Formula	Case	Theory	Remark	Result
SiCl4 adsorbate on Co/Si-terminated CoSi(100) with a preadsorbed Me-amd density of 3.2 nm⁻²	1.56 nm² cell, Me-amd: N,N'-dimethylacetamidinate	r2SCAN+rVV10//rev-vdW-DF2	the same calculation in rev-vdW-DF2 missed its lab check on clean surfaces; the layer has a lower arrangement that the search missed; the slab's lower magnetic state isn't used	adsorbate binding energy (negative = attractive) -0.52 eV
SiH3N(CH3)2 adsorbed on Ru/Si-terminated CsCl-type RuSi(110) precovered with 6.2 CO per nm²	0.97 nm² cell	optB88-vdW//rev-vdW-DF2	the same calculation in rev-vdW-DF2 missed its lab check on clean surfaces; the surface itself rearranges; an adsorbed state may be short-lived	adsorbate binding energy (negative = attractive) -1.38 eV
PtCl2(CO)2 on the Si-terminated PtSi(011) surface (axes b < a < c) with a precoverage of 15.8 Si per nm²	1.58 nm² cell	RPBE//rev-vdW-DF2	the same calculation in rev-vdW-DF2 missed its lab check on clean surfaces; the surface itself rearranges; an adsorbed state may be short-lived; the search may have missed a lower arrangement of the layer	adsorbate binding energy (negative = attractive) -0.04 eV
pyridine adsorbed on bare Ge(111), with adatoms and rest atoms (2×2)	coverage 0.60 per nm², intact	RPBE-D3//r2SCAN+rVV10	the same calculation in r2SCAN+rVV10 missed its lab check	electronic adsorption energy ΔE_ads, exothermic negative -0.50 eV